DFT results

compound; symmetry; theory; m_e* [m0]
KSbS2; R-3m, rhombohedral; r²SCAN+rVV10; 0.29
cubic PbCsBr3; Pm-3m, cubic; r²SCAN+rVV10; 0.27
YOI; C2/m, monoclinic; r²SCAN+D4; 1.57
KSbSe2; R-3m, rhombohedral; r²SCAN+rVV10; 0.21
NaSbS2; R-3m; r²SCAN+rVV10; 0.29
PbRbBr3; Cmcm, orthorhombic; r²SCAN+rVV10; 0.60